DFT results

Crystal, Symmetry, Theory, Remark, Energy of mixing from RbMg4LuSb4 and RbMg4YSb4 in the P2/m structure [meV/atom]
Rb₂Mg₈YLuSb₈, C2/m, rSCAN, doubtful: it includes the strain energy of another functional's geometry, 0.301